First-principles data

With r2SCAN+rVV10, we obtain for Li2MgAs2 [P6_3mc, No. 186] an O2 uptake by weight in the first reaction step of 8.5 %.